Calculated properties

formula, symmetry, theory, remark, result
CoAgCu4, P4mm, PET-OMat-S (machine-learned potential), -, elastic constant C44 67.41 GPa; Poisson's ratio (Hill average) 0.349; longitudinal speed of sound in a polycrystal 4.626 km/s; transverse speed of sound in a polycrystal 2.225 km/s; elastic Debye temperature 319.2 K
LaCoNiP2, #119, PET-OMat-S (machine-learned potential), -, elastic constant C44 44.40 GPa; Poisson's ratio (Hill average) 0.331; longitudinal speed of sound in a polycrystal 5.006 km/s; transverse speed of sound in a polycrystal 2.515 km/s; elastic Debye temperature 332.6 K
In2GeTe, #122, PBEsol, -, elastic constant C44 25.07 GPa; Poisson's ratio (Hill average) 0.302; longitudinal speed of sound in a polycrystal 3.487 km/s; transverse speed of sound in a polycrystal 1.857 km/s; elastic Debye temperature 194.1 K
CuInSn, P4/nmm, MACE-MPA-0 (machine-learned potential), -, elastic constant C44 13.04 GPa; Poisson's ratio (Hill average) 0.369; longitudinal speed of sound in a polycrystal 3.252 km/s; transverse speed of sound in a polycrystal 1.480 km/s; elastic Debye temperature 175.8 K
HgInTeI, #156, rVV10, -, elastic constant C44 11.09 GPa; Poisson's ratio (Hill average) 0.303
Zr8Si, #139, MACE-MPA-0 (machine-learned potential), doubtful: it relaxed to a cell whose proportions differ from the given one's by over 8%, elastic constant C44 51.16 GPa; highest zone-centre vibration of the computed cell 251.1 cm⁻¹; Poisson's ratio (Hill average) 0.376; longitudinal speed of sound in a polycrystal 4.483 km/s; transverse speed of sound in a polycrystal 2.002 km/s; elastic Debye temperature 241.0 K
CsNaHgTe2, I-4m2, SevenNet-l3i5 (machine-learned potential), -, elastic constant C44 4.15 GPa; Poisson's ratio (Hill average) 0.331; longitudinal speed of sound in a polycrystal 2.098 km/s; transverse speed of sound in a polycrystal 1.054 km/s; elastic Debye temperature 104.9 K
Ca2Au3InGa4, #115, PET-OMat-S (machine-learned potential), -, elastic constant C44 19.15 GPa; Poisson's ratio (Hill average) 0.388